Simulation summary

Q: What does DFT (PBE) give for zinc-blende SiGe?
A: The average volume per atom is 22 Å3/atom.